DFT results

At the harmonic transition-state theory on optB88-vdW//rev-vdW-DF2 level, the reaction Rh(acac)(cod)* → Rh(CH3C(O)CHC(CH2)O)(cod)* + H* on Rh(111) precovered with 2.5 CH3 per nm² (1.57 nm² cell, acac: acetylacetonate, cod: 1,5-cyclooctadiene) (remark: the same calculation in rev-vdW-DF2 missed its lab check on clean surfaces' barriers; the search may have missed a lower arrangement of the layer; any barrier to entering the layer is left out; may be too fast, as any rise to the separated fragments isn't counted) shows a log10 of the reaction probability per collision from the gas (300 °C, if the layer doesn't block it) of 0.0.

At the harmonic transition-state theory on RPBE//rev-vdW-DF2 level, the reaction Ta((CH3)3CN)(N(CH3)2)3* → Ta((CH3)3CN)(CH3NCH2)(N(CH3)2)2* + H* on Al-terminated Al3Ta(110) precovered with 15.1 H per nm² (periodic surface cell of 1.86 square nanometres) (remark: may be too fast, as any rise to the separated fragments isn't counted) shows a log10 of the reaction probability per collision from the gas (300 °C, if the layer doesn't block it) of -31.0.